crystal	space group	system	functional	calculated bandgap [eV]
PdPt3GeSi3	R3m	-	vdW-DF-cx	0.0
Fe-Co-Ni compound Fe4CoNi15	No. 123	pressurized to 3 GPa	HSE06	0.0